subsurface interstitial H under the TiN(100) surface, 1.4 H atoms/nm², most stable site up to 2.15 Å deep by rev-vdW-DF2 => H height above the topmost atoms of the clean surface -0.43 Å, nearest H–N separation 1.06 Å, nearest H–Ti separation 1.91 Å, QTAIM charge of H 0.11 e
transition state of hydrogen in-diffusion at the Si–Ti-terminated Ti5Si3(0001) surface, end states: most stable surface site and most stable subsurface site down to 2.15 Å, moving atom: the most weakly adsorbed of 5 H per cell (10.4 nm⁻²), others remain adsorbed by rev-vdW-DF2 (remark: the highest saddle may be that of a move along the surface; the saddle leads to a state with another adatom moved) => H height above the topmost atoms of the clean surface 0.84 Å, nearest H–Ti separation 1.85 Å, nearest H–Si separation 2.19 Å, H–H separation to the closest hydrogen atom 2.27 Å, distance between H and its nearest H neighbour in the adsorbed layer 2.27 Å, QTAIM charge of H -0.52 e